Calculated properties

With r²SCAN, we obtain for Cu$_{3}$Pd$_{6}$Ni$_{2}$ (space group P$\bar{1}$, #2) a ρλ product along the least favorable axis of 16.2 ×10⁻¹⁶ Ω m² and a degree of transport spin polarisation of 49 %. With r2SCAN+U, we obtain for Ti$_{3}$FeBi$_{5}$O$_{15}$ (space group Cm, #8) an effective mass of electrons along the crystallographic b axis of 1.4 mₑ and a conduction-band effective mass along a of 1.6 mₑ. Calculations on Y2OSe2 (space group Ibam) with r²SCAN yield a V/N of 21.3 A^3/atom. With HSE06, we obtain for TlBr$_{2}$ (space group Pnna, #52) a calculated smallest direct band-gap energy E$_{g}$,dir of 2.32 eV, a calculated band gap including spin-orbit coupling of 2.30 eV and a calculated minimum direct band gap with spin-orbit coupling of 2.30 eV.